DFT results

According to r2SCAN+rVV10, interstitial O (O$_{i}$) in galena (lead monosulfide) has a shortest O–Pb bond length, q = -2 of 2.30 Å.